Calculated properties

PBE+D3(BJ) predicts that ε-InSe has a GH of 15.55 GPa, an E_Hill of 39.42 GPa, a structural energy difference relative to the P63/mmc form of -1.62 meV atom⁻¹ and a Hill-averaged Poisson ratio of 0.268.
SevenNet-0 (machine-learned potential) predicts that LuAg2NiO4 (C2/m) has a GH of 23.44 GPa, an E_Hill of 65.32 GPa, a Hill-averaged Poisson ratio of 0.393, a polycrystalline longitudinal sound velocity of 4.193 km s⁻¹, a S-wave velocity of the polycrystalline material of 1.758 km s⁻¹ and a ΘD (elastic) of 245.3 K.
PBE+D3(BJ) gives 2H beta-GaSe a GH of 19.26 GPa, an E_Hill of 47.90 GPa and a structural energy difference relative to the P-6m2 form of 0.70 meV atom⁻¹.
DFT-PBEsol gives CsAlO2 (Fd-3m) a GH of 47.17 GPa, an E_Hill of 122.0 GPa, a C11 of 128.2 GPa, a C12 of 83.52 GPa and a C44 of 77.43 GPa.
GFN1-xTB (tight binding) predicts that zinc-blende SiGe (F-43m) has a GH of 39.35 GPa, an E_Hill of 100.8 GPa, a C11 of 114.7 GPa, a C12 of 57.27 GPa and a C44 of 48.59 GPa.
SevenNet-0 (machine-learned potential) gives NbZn3 (Pm-3m) (on the lattice of VZn3) a GH of 55.14 GPa, an E_Hill of 150.9 GPa, a C11 of 262.0 GPa, a C12 of 156.2 GPa, a C44 of 56.68 GPa and a Hill-averaged Poisson ratio of 0.369.
PET-OMat-S (machine-learned potential) predicts that HfZrTa2Si4 (Pm) has a GH of 101.0 GPa and an E_Hill of 251.6 GPa.
PET-OMat-S (machine-learned potential) predicts that Pt7Li (Fm-3m) has a GH of 69.93 GPa, an E_Hill of 188.6 GPa, a C11 of 273.1 GPa, a C12 of 175.4 GPa, a C44 of 88.98 GPa and a Hill-averaged Poisson ratio of 0.349.
Experiment gives CaF2 (Fm-3m) a shear modulus of 42 GPa (cubic, polycrystal, 293 K), a Young's modulus of 98.6 GPa, a C11 of 164.4 GPa (single crystal, 293 K, ultrasonic), a C12 of 46 GPa (cubic, single crystal, 298 K) and a C44 of 33.7 GPa (cubic, single crystal). DFT-PBEsol predicts that cubic CaF2 has a GH of 43.18 GPa, an E_Hill of 110.5 GPa, a C11 of 162.2 GPa, a C12 of 44.54 GPa and a C44 of 35.04 GPa.
PET-OMAD-S+D3(BJ) (machine-learned potential) gives InGa3TeSe3 (P3m1) a GH of 19.25 GPa, an E_Hill of 49.06 GPa, a C11 of 79.64 GPa, a C12 of 26.14 GPa, a C13 of 15.85 GPa and a C33 of 57.62 GPa.
PET-OMat-S (machine-learned potential) predicts that Ba2Co2OS2F2 (I4/mmm) has a GH of 33.10 GPa, an E_Hill of 85.17 GPa, a C11 of 121.8 GPa, a C12 of 63.80 GPa, a C13 of 39.91 GPa and a C33 of 86.08 GPa.
GFN1-xTB (tight binding) gives AlGa4As5 (R3m) a GH of 29.34 GPa, an E_Hill of 75.13 GPa, a Hill-averaged Poisson ratio of 0.280, a HV (empirical estimate) of 4.430 GPa, a polycrystalline longitudinal sound velocity of 4.478 km s⁻¹ and a S-wave velocity of the polycrystalline material of 2.474 km s⁻¹.